Calculations on an O atom (bonded to 2 In, 1 Ga and 1 Zn; 3.11 Å from the defect) at an O vacancy holding two H (charge +2; as one H on metal and a hydroxyl; the missing O was bonded to 2 In, 1 Ga and 1 Zn; nearest metals Ga at 2.0 Å, In at 2.2 Å, Zn at 2.5 Å, In at 2.5 Å and Zn at 3.2 Å) in amorphous InGaZnO4 with DFT (r2SCAN) (remark: such values missed their lab check; a learned potential made the glass) yield a C_Q(¹⁷O) of -1.56 MHz and an electric-field-gradient (EFG) asymmetry η of 0.87.
Calculations on an isolated [100] wire in vacuum, 0.42 nm in diameter, of TiSi (titanium monosilicide) in Pnma (6 atoms per repeat, as Ti3Si3, 300 K, current along the wire) with RPBE on rescaled r²SCAN geometries (remark: not checked against measurements; partly reconstructed from the ideal cut) yield a Sharvin conductance at a Fermi-level offset of -0.2 eV of 0.871 G₀, a Sharvin conductance at a Fermi-level offset of -0.1 eV of 0.118 G₀, a Sharvin conductance at a Fermi-level offset of +0.1 eV of 0.146 G₀ and a Sharvin conductance at a Fermi-level offset of +0.2 eV of 0.753 G₀.